compound	space group	system	functional	remark	result
amorphous Ga₂O₃	-	13 O atoms (those within 4 Å of the defect) at an O vacancy (charge +2; the missing O was bonded to 3 Ga; nearest metals Ga at 2.4 Å, Ga at 2.5 Å, Ga at 2.6 Å, Ga at 3.5 Å and Ga at 3.5 Å)	DFT-r2SCAN	not checked against measurements; a learned potential made the glass; includes a lasting rearrangement of the glass; without the cell's charged background, about 0.2 eV higher per unit of positive charge	average initial-state O 1s core-level binding energy shift relative to the same atoms in the defect-free structure 0.13 eV
gas-phase reaction InCl(OiPr)2 → In(OiPr)2 + Cl	-	-	CCSD(T)//PBE0-D3(BJ)	not checked against measurements	bond strength as the dissociation enthalpy at T = 298 K 370.8 kJ/mol
vacant O site near the boundary between HfO₂/SiO₂ and a Si₀.₇₅Ge₀.₂₅(001) layer constrained to the in-plane Si lattice constant	-	0.1 Å into the amorphous SiO2 from interface 1, the upper (001) face of Si0.75Ge0.25 against SiO2, at a site bonded to 2 Si	DFT-HSE06	one site in one model; this method missed its lab check	effective correlation energy U_eff at charge state -1 -1.62 eV
acetone adsorbed on W(110), with half a layer of O in threefold hollows (2×1)	-	coverage 0.88 per nm², intact	r2SCAN+rVV10	-	net atoms-in-molecules (Bader) charge on the adsorbate -0.03 e; adsorbate-induced work function change -1.42 eV
Ru(0001) (clean surface)	-	reaction [C5H14NSi]* + Hf(OtBu)4 → OtBu* + [C5H14NSi]Hf(OtBu)3* (Hf(OtBu)4 = tetrakis(tert-butoxo)hafnium) at a full inhibitor layer of (dimethylamino)trimethylsilane (bound by SiMe3(NMe2) → SiC5H14N* + ½ H2; 1.9 per nm²), less one molecule per cell,, surface cell area 1.57 nm², p = 10 Pa	transition-state theory on optB88-vdW//r2SCAN+rVV10	not checked against measurements; from a constrained structure, not a true saddle; with estimated vibrations	log10 of the first-order rate constant for reaction of the adsorbed species, in s⁻¹, at 250 °C -14.9
Ge-Ge bond-breaking attack of OH⁻(aq) on the Ge(GeH₃)(OH)₂-GeH₃ cluster model of germanium	-	microsolvated by 3 extra waters, 1 mol/L etchant, associative route	r2SCAN-D4/SMD//B3LYP-D4	this method missed its lab check	free energy of the pre-reaction complex with respect to the isolated reactants at 25 °C 4.1 kJ/mol; ΔG at 25 °C from the separated reactants to the first transition state (Ge–O bond formation with hydrogen transfer) 32.9 kJ/mol; relative free energy ΔG of the adduct IM1 at 25 °C (separated reactants taken as zero) 24.6 kJ/mol; Gibbs energy change from the separated reactants to transition state 2 (Ge–Ge bond scission) at 25 °C 55.6 kJ/mol; Gibbs energy of the 2nd intermediate with respect to the infinitely separated reactants at 25 °C (bond ruptured, new group attached to the centre) 43.1 kJ/mol; Gibbs free energy change at 25 °C from the isolated reactants to the third transition state (transfer of hydrogen) 56.6 kJ/mol
fcc copper (111) junction with a 4-atomic-plane rock-salt TaN(001) liner	-	stack listed bottom to top, 5:3:5 surface unit cells, maximum strain 2.8%, twist between close-packed rows of successive crystals 14° then 14°, leads aligned	DFT-r2SCAN	an idealized interface	Q_Bader/A of the lower Cu -3.3 e/nm²; net Bader charge of the TaN normalised by interface area 6.6 e/nm²; areal Bader charge density of the top Cu -3.3 e/nm²
isolated neutral S–Mn atom pair	-	lowest-energy spin-unrestricted solution found	scalar-relativistic r2SCAN	-	⟨S²⟩ at 0.5 Å 0.75; ⟨S²⟩ at 0.6 Å 0.76; ⟨S²⟩ at 0.7 Å 3.76; ⟨S²⟩ at 0.8 Å 3.76; ⟨S²⟩ at 0.9 Å 0.76; ⟨S²⟩ at 1 Å 3.76
scandium trialuminide (Al₃Sc)	No. 221	Sᵢ diffusion	PBEsol on rescaled r2SCAN geometries	not checked against measurements	3D migration energy barrier Em without zero-point correction 0.71 eV; 3D diffusion barrier with r2SCAN zero-point correction 0.72 eV
gaseous AcOH	-	name: acetic acid	binary-encounter-Bethe (BEB) theory on Hartree-Fock orbitals with an ωB97M-V threshold	-	total electron ionization (EI) cross-section maximum 7.22 Å²
rhodium (Rh)	No. 225	freestanding 0.76 nm (100) film, 4 atomic layers thick, top surface covered by an ordered fluorine overlayer at 6.9 atoms nm⁻²	PBEsol on rescaled r2SCAN geometries	not checked against measurements	adsorption energy per F atom relative to ½ F₂ (negative = bound, no ZPE) -2.88 eV
PtAl2	Fm-3m	interstitial C	RPBE	not checked against measurements; a host atom left its site as it relaxed	defect formation energy relative to the lowest-energy C site at the Pt-rich limit where a native defect becomes spontaneous 0.13 eV; defect formation energy relative to the lowest-energy C site at the Al-rich limit where a native defect becomes spontaneous 1.53 eV; formation energy relative to the most stable C site, at the midpoint of the chemical potential range 0.83 eV